Calculated properties

tetragonal SiS2 in I-42d by r2SCAN+rVV10 (remark: no self-trapped carrier was found) => hole self-trapping energy 0.00 eV
CKO3Tl in C2/c, (102) surface plane by band alignment in G0W0 (on r2SCAN's bands) => ionisation energy by G0W0 6.30 eV, electron affinity by G0W0 at the most stable face 0.60 eV